{"compound": "4H-SiC", "system": "Ru_{Si}, 4H polytype, hexagonal (h) Si site, neutral, 1e20 defects/cm³, averaged over directions", "method": "r2SCAN + T-matrix and Boltzmann transport", "remark": "this method missed its lab check", "κ_lat at 300 K with boundary scattering (L = 20 nm) [W/m-K]": 25.7, "κ_lat at 300 K with boundary scattering (L = 100 nm) [W/m-K]": 55.2, "κ_lat at 300 K with boundary scattering (L = 1000 nm) [W/m-K]": 90.9}